Simulation summary

clean Ge(001)-2×1 with −1.5% in-plane biaxial strain, reaction GeH4(g) → GeH3* + H* (dissociative adsorption) at the two atoms of one dimer (bare Ge and bare Ge), slab model with a 2.48 nm² lateral cell by RPBE//r²SCAN+rVV10 (remark: not checked against measurements) → adsorption energy before reaction, E(adsorbed) − E(separated) 0.19 eV, reaction energy ΔE, separated reactants → product -0.93 eV
step in which adsorbed Ir(CO)3 and adsorbed AlH3Cl react to give adsorbed IrH(CO)3 and adsorbed AlH2Cl on Al/Ir-terminated IrAl(110) by rev-vdW-DF2 → Al-H separation at the saddle point for the dissociating bond 1.77 Å, Ir-H bond length in the transition state (forming bond) 2.06 Å, transition-state imaginary-mode wavenumber with immobile slab atoms, sign dropped 275 cm^-1, Q_ads^TS (Bader, net) -0.34 e, ΔE_ZPE‡ for the forward reaction -0.05 eV